Formula  System  Functional  Remark  Result
aqueous-phase scission of the silicon–nitrogen bond in Si(CH3)(OH)2-NHSiH3 (a molecular model for SiCN) by the HF2⁻ ion  explicit solvation by 3 further H2O, 1 mol dm⁻³ etchant, by an associative mechanism  ωB97M-V/SMD//B3LYP-D4  this method missed its lab check  reactant complex (RC) electronic energy relative to infinitely separated reactants -51.6 kJ/mol; TS1 electronic energy relative to the free reactants (Si-F bond forms) -9.0 kJ/mol; ΔE_elec of the intermediate (adduct) vs. separated reactants -70.0 kJ/mol; TS2 electronic energy (Si-N bond breaks, vs. free reactants) -65.3 kJ/mol; electronic energy change from the isolated reactants to the product complex -100.4 kJ/mol
gaseous Hf(NMe2)2(OH)2⁺  doublet, cation of: bis(dimethylamido)dihydroxohafnium  ωB97X-D3(BJ)  -  vibrational zero-point energy 5.137 eV
amorphous In-Ga-Zn oxide (In:Ga:Zn = 2:1:1)  In atom (bonded to 5 O at 2.07 to 2.26 Å), defect-free, quenched sample 3  HSE06 on r2SCAN geometries  such values missed their lab check, which had only other elements; a learned potential made the glass  quadrupole coupling constant C_Q of ¹¹⁵In -74 MHz
reaction cyclo[CCCHCHCHCH]* → CCHCHCHCHC* on Si-terminated TiSi(210) (axes b < c < a)  -  r2SCAN+rVV10//rev-vdW-DF2  not checked against measurements  ΔE of reaction with adsorbates at infinite separation -0.10 eV
single Mo adatom at a close-packed step on the Rh(100) surface  -  RPBE  the same calculation in r2SCAN+rVV10 missed its lab check on barriers  activation energy for adatom hopping on the upper terrace 1.253 eV; Ed for hopping along the lower side of the step edge 0.925 eV; interlayer hopping barrier Ea, upper step edge → lower terrace 1.674 eV; ΔEES for the hopping mechanism, ETS(descent) − ETS(terrace) 0.738 eV; step-edge exchange barrier for downward transport, referenced to the adatom at the upper edge 0.449 eV; EES (exchange), descent saddle relative to terrace saddle -0.487 eV
amorphous Al2O3 surface with an OH density of 7.2 nm⁻²  inhibitor layer of trimethoxy(phenyl)silane (bound by SiPh(OMe)3 + H* → SiC8H11O2* + CH4O), supercell area of 1.11 nm²  rev-vdW-DF2//r2SCAN+rVV10  r2SCAN+rVV10 missed its lab check on layers' densities and losses; one patch of a glass that a learned potential made; sensitive to the site; the slab has a lower form  reaction energy per newly adsorbed molecule as the surface density rises from 0 to 0.9 molecules/nm² -1.08 eV; reaction energy per newly adsorbed molecule as the surface density rises from 0.9 to 1.8 molecules/nm² -0.87 eV
amorphous indium zinc oxide (5:1 In:Zn) with one O replaced by F  mean value over the sites  HISS  a learned potential made the glass; not checked against measurements; some sites trap no further electrons; some of its traps are shallow in r2SCAN, and may ionise in a larger cell  Ec − ε(+/−) -0.95 eV
initially clean Si(100)-p(2×2) (asymmetric dimers) with 6.8 Cl/nm² added  recoil ejection of Cl from the surface, outermost Cl coordinated to 1 Si of the surface, kicked straight out along the normal, lateral cell area 1.18 nm², 0 K  HSE06 on r2SCAN geometries  the same calculation in r2SCAN missed its lab check on differences between elements' cohesive energies  energy cost of removing a neutral chlorine atom with all atomic positions fixed 4.06 eV